First-principles data

According to DFT (PBEsol), Zr2CB (P4mm) has an atomic volume of 13.5 Å^3/atom.
At the PET-OMat-S (machine-learned potential) level, YFeB (P4/nmm) shows an atomic volume of 16.0 Å^3/atom.